- rhombohedral Al1 Ga1 O6 Y2 in R-3, No. 148: WC (remark: doubtful: it includes the strain energy of another functional's geometry) mixing enthalpy with respect to R-3c YAlO3 and R-3c YGaO3 4.642 meV per atom